orthorhombic copper mercury aluminum selenide CuHg2AlSe4 [Pmn2_1, #31] | the study of doping limits (r2SCAN, against HSE06's band edges) | n-type doping limit (E_CBM − EF) -0.09 eV | p-type pinning level E_pin − E_VBM 0.30 eV | minimum of the electron and hole doping limits -0.09 eV